Compound	Symmetry	Case	Theory	Remark	Surface energy [J/m2]
SnBr₂ (tin bromide)	P6₃/m, #176	(101̄0) surface, 14.3 Å film	HSE06	-	0.0
KTlAu₂Te₂ (potassium thallium gold telluride)	P3̄m1, #164	(112̄0) surface, 7.0 Å film	HSE06	doubtful: it includes the strain energy of another functional's geometry	0.2
NiSi2P3	Imm2	(100) surface, 5.2 Å film	r2SCAN	-	1.0
Sr₂OsH₆ (strontium osmium hydride)	Fm3̄m, #225	(1 1 0) surface, 5.3 Å film	r2SCAN	-	0.8
(0 1 0)-oriented InAl₄As₃Sb₂ surface	Imm2, #44	8.4 Å film	MS-B86bl	doubtful: it includes the strain energy of another functional's geometry	0.6
BaCu4P2	C2/m	(110) surface, 7.6 Å film	r2SCAN	-	0.9
Pb2CdS3	Cmcm	(001) surface, 11.7 Å film	LDA	doubtful: it includes the strain energy of another functional's geometry	0.2
Ti4TaAl5	P4/mmm	(110) surface, 5.9 Å film	HSE06	doubtful: it includes the strain energy of another functional's geometry	2.0
La-Pt-Zn compound La₂Pt₆Zn	P3̄m1, #164	(0001) surface, 6.1 Å film	BEEF-vdW	doubtful: it includes the strain energy of another functional's geometry	0.8
RuWO₅ (ruthenium tungsten oxide)	Pmma, #51	(1 1 0) surface, 6.7 Å film	LDA	doubtful: it includes the strain energy of another functional's geometry	2.0
Zr-Ta-Al compound ZrTa₂Al₄	I4/mmm, #139	(1 0 1) surface, 4.2 Å film	r2SCAN+SOC	-	2.0
MgZn₂Te₃ (magnesium zinc telluride)	C222₁, #20	(1 1 0) surface, 5.9 Å film	r2SCAN+rVV10+SOC	doubtful: it includes the strain energy of another functional's geometry	0.4